## tetragonal BaRuRhP2 [I-4m2]
AM05 results
volume: 19.4 Å³ per atom

## monoclinic copper germanium sulfide, +1% biaxial strain in the (010) plane
PET-OMat-S (machine-learned potential) results
volume: 19.0 Å³ per atom

## tetragonal Pb5Se4Te [I4/mmm]
r2SCAN meta-GGA results
volume: 30.6 Å³ per atom

## orthorhombic Al4NP3 [Amm2]
PET-OMat-S+D3(BJ) (machine-learned potential) results
volume: 17.4 Å³ per atom

## tetragonal Rb5NaSOTe [P4mm]
SevenNet-l3i5 (machine-learned potential) results
volume: 43.5 Å³ per atom

## trigonal SrZrCu2Zn2 [P-3m1]
GAM results
volume: 21.1 Å³ per atom

## orthorhombic Mg3WP3 [Cmcm]
DFT (PBEsol) results
volume: 18.0 Å³ per atom

## tetragonal oxygen [P4_2/mnm], at 3 GPa
r2SCAN+D3(BJ) results
remark: doubtful: two programs disagree under rVV10
volume: 13.6 Å³ per atom

## ZrCu6Al [P4/mmm]
rMS-RPBEl results
volume: 13.4 Å³ per atom

## rhombohedral Ca2SSe [R-3m], +1.5% biaxial strain in the (0001) plane
OFR2 results
volume: 24.3 Å³ per atom

## HfSnS4 [I-4]
DFT (PBEsol) results
volume: 27.9 Å³ per atom

## Zn2SSe [P3m1], +0.75% uniaxial strain along [0001]
MACE-MPA-0 (machine-learned potential) results
volume: 22.1 Å³ per atom